DFT results

- Mg₁₂Zn₃AlSe₁₆ (R3m): r2SCAN density 3.61 g/cm³, energy above competing phases 51 meV/atom, cohesive energy 3.42 eV/atom
- CsNdTe₂ (R-3m): DD-RSH-CAM (remark: 4f levels left out) calculated excess of the least direct gap over the band gap by DD-RSH-CAM 0.76 eV